Co_2 on clean RuO2(110), most stable structure located, not reacted with the substrate by r2SCAN+rVV10 (remark: this method missed its lab check; rests on an intact structure that is metastable against reacting with the surface; the slab's magnetism may be an artefact) -> binding energy per atom relative to isolated adatoms (positive = bound) 0.06 eV, energy cost of splitting off one atom as an isolated adatom 0.12 eV
CuAu-I ordered In0.5Ga0.5As (No. 115), nearest-neighbor Zn_Ga–H_i pair, In and Ga in alternate (001) planes (the real alloy is mostly random), charge 0, Cs symmetry, local vibrational mode: the 3rd highest of 3, a bend or wag of H across its bond to As by HSE06 at r2SCAN's lattice -> ω_harm (64-site cell, 1 k-point) 388 cm-1
diffusion of the pair of substitutional S and a vacancy on Cu sites along the (101)[010] symmetric tilt grain boundary in θ-CuAl2 by DFT (r2SCAN) (remark: not checked against measurements; the defect's lowest form includes an antisite, and might come apart; a lower structure of the clean boundary exists) -> defect segregation energy with respect to bulk CuAl2 (negative = bound) -0.90 eV
a free-standing (001) film of 6 cation layers cut from polar orthorhombic (Pca21) Hf0.5Zr0.5O2, polar axis c, Hf and Zr in alternate planes, 1×2 cell, with 2 × (OH⁻ added on the positive face and H⁺ added on the negative face), doped with 2 Lu for Hf and 1 O vacancy per 53 Å² cell, dopants in the outermost cation layer at the polarization's negative face by r2SCAN+rVV10 (remark: not checked against measurements) -> site-averaged lutetium effective coordination number 5.3, average Lu bond length 2.167 angstrom, average Bader charge of Lu 2.11 e, d_min(Lu–Lu) 3.40 angstrom, shortest Lu–vacancy distance d(Lu–V_O) 2.18 angstrom, average change in bond vectors far from the dopants 0.01 angstrom
hexagonal GeO2, Ag_i defect by r2SCAN with HSE06 band edges (remark: a lower state may be missing; an unsure finite-size correction) -> ZPL energy for electron capture by the +2 charge state 4.27 eV, E_rel (e⁻ capture at q = +2) 0.91 eV, mean phonon energy of the q → q − 1 electron-capture transition with q = +2 60 meV, classical barrier for nonradiative electron capture in the +2 charge state 3.09 eV, emission FWHM at 300 K for electron capture in charge state +2 0.61 eV
NbSi2 (No. 180), free-standing wire, 0.59 nm across and running along [2-1-10],, longitudinal transport at 300 K, one 9-atom Nb3Si6 unit per period by PBEsol + non-self-consistent spin-orbit coupling on rescaled r2SCAN geometries (remark: not checked against measurements; partly reconstructed from the ideal cut; functionals differ widely on its moments) -> ballistic conductance G with a rigid -0.2 eV shift of the Fermi level 1.31 G₀, ballistic conductance G with a rigid -0.1 eV shift of the Fermi level 1.98 G₀, ballistic conductance G with a rigid +0.1 eV shift of the Fermi level 2.04 G₀, ballistic conductance G with a rigid +0.2 eV shift of the Fermi level 1.16 G₀
amorphous indium zinc oxide with an atomic In:Zn ratio of 2:1, O atom (bonded to 2 In and 2 Zn; 3.20 Å from the defect) at two interstitial H from a split H2 (charge 0; as one H on metal and a hydroxyl; the metals nearest to either H are Zn at 1.8 Å, In at 2.0 Å, Zn at 2.5 Å, In at 2.6 Å and In at 2.6 Å) by LAK on r2SCAN geometries (remark: such values missed their lab check; a learned potential made the glass) -> ¹⁷O quadrupole coupling C_Q (eQV_zz/h) 1.77 MHz
HfZrO4 (Pc), F on O's site next to Y on Hf's site, polar orthorhombic phase, Hf and Zr in alternate (001) planes, charge +1, spin 1/2, on the O site with 2 Hf and 1 Zr at a mean 2.11 Å, about C1 symmetry, nucleus: Hf with 7 O at 2.00 to 2.25 Å, 3.13 Å from the atom with the most spin by hybrid DFT (HSE06) (remark: a lower, rearranged state exists; the isotropic part lacks core polarization) -> isotropic component of the ¹⁷⁷Hf hyperfine tensor -5.90 MHz, ¹⁷⁷Hf anisotropic hyperfine parameter b (A∥ = a + 2b) 0.17 MHz
Cu2Al3 (P-3m1), free-standing 0.99 nm diameter [10-10] nanowire, 38 atoms per repeat, as Al22Cu16 by DFT (r2SCAN) (remark: this method missed its lab check on elements' work functions; magnetic here, unlike the bulk, perhaps spuriously) -> work function 4.46 eV
aqueous cleavage of the Zn-O bond of Zn(OH)(H2O)2-OSn(OH)3 (a cluster model of an oxide of In, Ga, Zn or Sn, such as IGZO or ITO) by HF with H3O⁺, with 3 extra waters treated explicitly, 1 mol L⁻¹ preassembled etchant, metal first coordinates the incoming group by ωB97M-V/SMD//B3LYP-D4 (remark: this method missed its lab check; the metal has fewer neighbors than in many solids, so may react far more easily than its film; the metal may hold too few waters; ωB97M-V's barriers on metals are below measured ones; forms with a further bridge, which can be much lower, were left out) -> activation free energy at 25 °C (largest rise from the reactants or any earlier minimum) 45.3 kJ/mol, log10(k_Eyring/s⁻¹) per bond at 25 °C with 1 mol/L pre-associated etchant 4.9
dissociation of adsorbed Mo(N(CH3)2)4 into adsorbed Mo(N(CH3)2)3 and adsorbed N(CH3)2 on Mo(321) carrying 5.4 Si atoms per nm², surface cell area 1.67 nm² by harmonic transition-state theory on r2SCAN+rVV10//rev-vdW-DF2 (remark: the same calculation in rev-vdW-DF2 missed its lab check on clean surfaces' barriers; the barrier may be too high, as the path starts above the reactants' lowest state; only an estimate, as no saddle converged; may be too fast, as any rise to the separated fragments isn't counted) -> lg(k_fwd/s⁻¹) at 200 °C 7.0, lg(k_fwd/s⁻¹) at 300 °C 8.1, lg(k_fwd/s⁻¹) at 400 °C 8.9, log10 of the reactive sticking probability at 300 °C 0.0
hydroxylated α-cristobalite SiO2(101) (single silanols, 4.9 OH/nm²), band of the bend of CH bonded to two C and Ir (mixed with the rock of CH2 bonded to two C; the 8th highest in wavenumber of 8 such; one mode per cell) at the reacting site after the step O-H* + Ir(EtCp)(cod) → O-Ir(cod)* + EtCpH (cod = 1,5-cyclooctadiene), cell area 1.6 nm² by rev-vdW-DF2 (remark: such values missed their lab check in r2SCAN+rVV10; the product may have lower forms) -> harmonic wavenumber 810 cm-1
the gas-phase abstraction TaH3Cp2 + Br → TaH2Cp2 + HBr by PBE0-D3(BJ)//ωB97X-D3(BJ) (remark: the same calculation in ωB97M-V missed its lab check on transition metals' reaction enthalpies; strong spin-orbit coupling is left out) -> Δ_rH(298 K) -102.2 kJ/mol
Al2O3 (No. 167), (01-12) cleavage with H occupying interstitial sites on the fracture plane, corundum phase, H areal density 4.1 nm⁻² or 1 per in-plane primitive cell, neutral supercell, cut across a 1.35 Å interlayer spacing, O termination on both sides by r2SCAN+rVV10 on r2SCAN geometries (remark: not checked against measurements) -> change in rigid work of separation per H atom relative to the pure crystal -1.24 eV, maximum traction under rigid separation (estimated at the r2SCAN peak-traction opening) 38.0 GPa, relative change in peak traction compared with the pure crystal, estimated at the r2SCAN peak opening -14.3 %
substrate-free 1L 2H-MoTe2 with one B adatom by r2SCAN+rVV10 (remark: the same atoms are lower as another defect; not checked against measurements) -> formation energy of the neutral defect relative to α-B 3.43 eV
otherwise chlorine-covered, 2×1-reconstructed (001) surface of silicon, reaction Si2Cl6(g) → Si2Cl5* + Cl* (dissociative adsorption) at the two atoms of one dimer (bare Si and bare Si), 2.36 nm² supercell by rev-vdW-DF2//r2SCAN+rVV10 (remark: not checked against measurements) -> E_ads before reaction (negative = bound) -0.70 eV, reaction energy ΔE (separated reactants → product) -2.06 eV
Si0.5Ge0.5(100), with OH on each dimer's Si and H on its Ge, on alternate sides of the row, band of the O-H stretch of OH bonded to Si (2 modes per cell) at the reacting site before the step O-H* + Hf(NMe2)4 → O-Hf(NMe2)3* + HNMe2, cell area 1.2 nm² by DFT (PBEsol) (remark: one random arrangement of the alloy) -> intensity-weighted ⟨ν̃_harm⟩ 3694 cm-1
amorphous In-Ga-Zn oxide (In:Ga:Zn = 1:4:1), Ga atom (bonded to 5 O; 2.83 Å from the defect) at interstitial H (charge +1; as a hydroxyl; nearest metals Ga at 2.5 Å, Ga at 2.5 Å, Ga at 2.8 Å, Ga at 2.8 Å and In at 3.0 Å) by HSE06 on r2SCAN geometries (remark: such values missed their lab check; a learned potential made the glass) -> nuclear quadrupole coupling constant C_Q of ⁷¹Ga 16.4 MHz
amorphous indium gallium oxide with an atomic In:Ga ratio of 2:1, O atom (bonded to 2 In and 1 Ga; 3.99 Å from the defect) (the lower in coupling of 2 such) at an O vacancy holding one H (charge -1; as H on metal; the missing O was bonded to 4 In; nearest metals In at 2.0 Å, In at 2.2 Å, In at 2.4 Å, In at 2.6 Å and Ga at 3.4 Å) by LAK on r2SCAN geometries (remark: such values missed their lab check; a learned potential made the glass; it may ionize in a larger cell; metals trap two of the electrons, and in HSE06 such forms are almost never as stable as charge +1; includes a lasting rearrangement of the glass) -> ¹⁷O quadrupole coupling C_Q (eQV_zz/h) 4.99 MHz
a free-standing (011) film of 4 cation layers cut from polar orthorhombic (Pca21) HfO2, polar axis c, with 1 × (F⁻ added on the positive face and O replaced by F on the negative face) per 37 Å² cell by one-shot HSE06 on r2SCAN+rVV10 orbitals and geometries (remark: not checked against measurements; the bare film is only metastable) -> ΔE_rxn per surface charge pair for bare slab + HF → modified slab + H2O -4.186 eV, ionization potential change ΔI compared with the bare slab (bulk valence band top to vacuum level, both faces averaged) 1.06 eV
Si(OSiH3)F2–OSiH3 + H3O⁺(aq) (Si–O acid hydrolysis, SiO2 cluster model), 1 extra explicit H2O, 1 M etchant, associative mechanism by LC-ωPBE-D3(BJ)/SMD//B3LYP-D4 (remark: this method missed its lab check; with so few waters the barrier may be far off) -> activation free energy at 25 °C (largest rise from the reactants or any earlier minimum) 104.3 kJ/mol, log10 of the per-bond transition state theory rate in s⁻¹ at 25 °C in 1 M etchant -5.5
bare β-Si3N4(0001), surface N atom (bonded to 2 Si, and to As of the adsorbate; 0.3 Å below the adsorbate-free surface's top heavy atom) beside reacted AsH3 (split into AsH (on N and Si), H (on Si) and H (on N)), coverage 0.67 per nm² by r2SCAN ΔSCF on r2SCAN+rVV10 geometries (remark: its lab check passed, but had no case like this; the surface is metastable, as it has a lower form; other products may be lower) -> N 1s BE (vs. E_vac of the adsorbate-free surface, one-point calibration to experiment) 402.35 eV, binding energy offset of the nitrogen 1s photoemission peak from the substrate's own peak -0.29 eV, N 1s core-level shift excluding final-state screening, relative to the same line of the substrate -0.08 eV, final-state contribution to the N 1s core-level shift relative to the substrate peak -0.21 eV
surface reaction SiH3CH3_ad → SiH2CH3_ad + H_ad on Si-terminated MoSi2(112) (tetragonal phase) in the presence of 6.5 coadsorbed Br per nm², surface cell area 1.24 nm² by r2SCAN+rVV10//rev-vdW-DF2 (remark: not checked against measurements; the surface itself rearranges; the layer rearranges into a higher form than its reference, and a lower one may exist; the layer has a lower arrangement that the search missed) -> reaction energy with each species adsorbed separately -0.11 eV
bare Ta(110), F atom (bonded to 3 Ta of the surface; one of 3 alike) of reacted ClF3 (split into Cl (on Ta) and 3 × F (on Ta)), coverage 0.81 per nm² by r2SCAN+rVV10 (remark: other products may be lower) -> shortest F–Ta_surf bond distance 2.20 angstrom, length of the longest bond from fluorine to surface tantalum 2.24 angstrom, z − z(top heavy atom of the adsorbate-free surface) 1.4 angstrom
Re (No. 194), free-standing wire, 0.74 nm across and running along [2-1-10],, 8 atoms per unit cell by RPBE on rescaled r2SCAN geometries (remark: this method missed its lab check on elements' work functions; partly reconstructed from the ideal cut) -> work function 4.48 eV
gas-phase ligand exchange Ir(cod)Cp + AlCl3 → Ir(cod)Cl + AlCpCl2, cod: 1,5-cyclooctadiene by ωB97M-V//ωB97X-D3(BJ) (remark: not checked against measurements) -> Δ_rH(298 K) 161.5 kJ/mol, reaction Gibbs energy Δ_rG at 100 °C and 1 bar 148.3 kJ/mol, reaction Gibbs energy Δ_rG at 200 °C and 1 bar 145.0 kJ/mol, reaction Gibbs energy Δ_rG at 300 °C and 1 bar 141.6 kJ/mol, reaction Gibbs energy Δ_rG at 400 °C and 1 bar 138.3 kJ/mol
H3O⁺-promoted hydrolysis of the Si–H bond of SiH3-H in aqueous acid, 3 additional explicit water molecules, 1 M etchant, direct pathway without adduct formation by ωB97M-V/SMD//B3LYP-D4 (remark: this method missed its lab check; probably too high, as the hydronium must stay beside the bond) -> Gibbs energy change ΔG for forming the prereaction complex from the separated reactants at 25 °C 30.0 kJ/mol, Gibbs free energy of activation for Si–O bond formation, Si–H bond cleavage and 3 H transfers at 25 °C relative to the separated reactants 130.9 kJ/mol, relative free energy of the product complex (PC) at 25 °C, with the sum of the isolated reactants set to zero -14.3 kJ/mol
TiO2 (I41/amd), anatase structure, in shear on (001) along [010], other stresses relaxed by DFT (r2SCAN) (remark: past the first instability in r2SCAN) -> shear stress based on instantaneous area at a shear strain γ of 21% 6.25 GPa, shear stress based on instantaneous area at a shear strain γ of 24.5% 6.62 GPa, shear stress based on instantaneous area at a shear strain γ of 26.2% 6.50 GPa, shear stress based on instantaneous area at a shear strain γ of 28% 5.93 GPa
non-crystalline In–Ga–Zn oxide with [In]:[Ga]:[Zn] = 10:1:1, In atom (bonded to 5 O; 3.81 Å from the defect) at an O vacancy holding one H (charge -1; as H on metal; the missing O was bonded to 2 In and 1 Ga; nearest metals In at 1.6 Å, In at 2.1 Å, Ga at 2.4 Å, Zn at 3.6 Å and In at 3.9 Å) by LAK on r2SCAN geometries (remark: such values missed their lab check, which had only other elements; a learned potential made the glass; it may ionize in a larger cell; metals trap two of the electrons, and in HSE06 such forms are almost never as stable as charge +1) -> C_Q (e²qQ/h) of ¹¹⁵In 235 MHz
adsorbate-free Ru(0001) surface, ordered monolayer of the sulfonic acid C10H5F17O3S (R-SO3H → RSO3* + ½ H2, R = 1H,1H,2H,2H-perfluorodecyl), Γ = 3.17 molecules nm⁻², 2/cell by BEEF-vdW on rev-vdW-DF2 geometries (remark: not checked against measurements) -> SAM formation energy per molecule vs the unfunctionalized surface and gas-phase precursor (negative if exothermic) -2.24 eV, substrate workfunction (WF) before SAM deposition 5.24 eV
AuAl2 (No. 225), Ru diffusion via vacancies, substituting for Al, as a complex with a vacant Al site by optB86b-vdW on r2SCAN geometries (remark: the same calculation in r2SCAN missed its lab check; an upper bound) -> diffusion activation energy at constant vacancy concentration 0.67 eV
amorphous In-Ga-Zn oxide (In:Ga:Zn = 3:1:1), O atom (bonded to 3 In; 3.00 Å from the defect) at an O vacancy with one H 3.6 Å away (charge -1; as H on metal; the missing O was bonded to 2 In and 1 Zn; the metals nearest to the vacant site are In at 1.6 Å, In at 2.1 Å, In at 2.2 Å, Zn at 2.6 Å and Zn at 3.1 Å) by HSE06 on r2SCAN geometries (remark: such values missed their lab check; a learned potential made the glass; it may ionize in a larger cell; metals trap two of the electrons, and in HSE06 such forms are almost never as stable as charge +1) -> ¹⁷O quadrupole coupling C_Q (eQV_zz/h) -3.83 MHz